Simulation summary

Calculations on a Ga atom (bonded to 5 O at 1.86 to 2.11 Å) in amorphous InGaZnO4 (sample 1, generated by quenching, no defect introduced) with r²SCAN (remark: such values missed their lab check; a learned potential made the glass) yield a ⁷¹Ga quadrupole coupling constant (C_Q) of -26.6 MHz and a η (EFG) of 0.21.